{"formula": "Ba2CN2Cl2", "sg": "C2/m", "case": "on the lattice of Eu2CN2Cl2", "xc": "optB86b-vdW+U+SOC", "remark": "doubtful", "electron effective mass [m_0]": 1.80}
{"formula": "AlGaSTeSe", "sg": "P1, triclinic", "case": "-0.5% biaxial strain in the (100) plane", "xc": "DFT (PBEsol)", "reciprocal of the direction-averaged inverse hole effective mass [m_0]": 0.518, "median ħω of optical transitions [eV]": 4.771, "strain energy per atom [meV per atom]": 0.410, "direction-averaged in-plane stress σip (positive for tension) [GPa]": -0.374}
{"formula": "ZnSnSb2", "sg": "I-42d", "case": "-3% biaxial strain in the (110) plane, other dimensions held", "xc": "HSE06 hybrid DFT", "average nearest-neighbor distance [angstrom]": 2.637, "minimum first-shell distance around Sn [angstrom]": 2.768, "longest Sn–X distance (X = first-shell neighbor) [angstrom]": 2.784}
{"formula": "tungsten bronze Nb5LaK2O15", "case": "-1.2% biaxial strain in the (001) plane", "xc": "r2SCAN meta-GGA", "min. optical phonon freq. at Γ (imag. as negative) [1/cm]": -232.1, "mean electronic dielectric constant ε∞": 5.413, "mean long-wavelength refractive index": 2.327, "birefringence (ne − no)": 0.061}
{"formula": "SnCdO2", "sg": "Pmm2, orthorhombic", "case": "at 4 GPa", "xc": "rVV10", "remark": "doubtful", "electron effective mass [m_0]": 0.33}
{"formula": "C22H18Cl2N2Pd", "sg": "P-1, triclinic", "case": "at 6 GPa", "xc": "MN15", "computed bandgap energy [eV]": 5.3}
{"formula": "FeCo2NiPd", "sg": "P-1", "case": "P-1 order with 60% unlike pairs", "xc": "PBEsol+DMFT", "largest persistent d-electron local moment in the paramagnet [Bohr magnetons]": 2.279, "largest instantaneous d-shell magnetic moment [Bohr magnetons]": 2.620}
{"formula": "PdFeF6", "sg": "R-3, rhombohedral", "xc": "MVS", "density of states within about 0.2 eV of the Fermi energy [states/eV per atom]": 0.425, "near-EF spin polarization [%]": -100, "maximum local spin moment [Bohr magnetons]": 4.154}
{"formula": "Co3Pt2", "sg": "P-3m1", "case": "-0.75% biaxial strain in the (0001) plane", "xc": "EAM (force field)", "V/N [Å³ per atom]": 13}
{"formula": "Au3Pt3Mn2", "sg": "Pmmm, orthorhombic", "xc": "SOGGA11", "density of states within about 0.2 eV of the Fermi energy [states/eV per atom]": 0.251, "near-EF spin polarization [%]": 60.65, "maximum local spin moment [Bohr magnetons]": 4.023}
{"formula": "Al3InNSb3", "sg": "Pmm2, orthorhombic", "xc": "DFT (PBEsol)", "ΔEf [eV atom⁻¹]": 0.0}
{"formula": "Co3RuAl2", "sg": "Cm", "case": "on the lattice of Co3NiAl2", "xc": "HSE06 hybrid DFT", "remark": "doubtful: the cell isn't fully relaxed", "computed bandgap energy [eV]": 0.0}
{"formula": "Sr2LaTaO6", "sg": "R-3", "xc": "SevenNet-l3i5 (machine-learned potential)", "remark": "without LO-TO splitting", "highest optical phonon frequency at Γ [1/cm]": 735}
{"formula": "triiron tetraselenide (Fe3Se4)", "sg": "Fd-3m, cubic", "xc": "r2SCAN meta-GGA", "remark": "not the ground state", "B0 [GPa]": 70}
{"formula": "Ca2Rh3Pt", "sg": "R-3m", "xc": "PET-OMat-S (machine-learned potential)", "c44 [GPa]": 60.78, "Voigt-Reuss-Hill Poisson ratio ν_VRH": 0.300, "polycrystalline longitudinal sound velocity [km s⁻¹]": 4.838, "transverse elastic wave velocity in the polycrystal [km s⁻¹]": 2.585, "Debye temperature derived from elastic moduli [K]": 326.5}
{"formula": "Sb2AsTe", "sg": "C2/m, monoclinic", "xc": "PET-MAD-S 1.6 (machine-learned potential)", "remark": "doubtful", "ΔEf [eV atom⁻¹]": 0.1}